DFT results

[AM05] ordered Sn0.25Ge0.25Si0.5C (No. 6) (remark: doubtful: it includes the strain energy of another functional's geometry): ΔH_mix relative to SnSiC2 (R3m) and GeSiC2 (R3m) = 21.28 meV/atom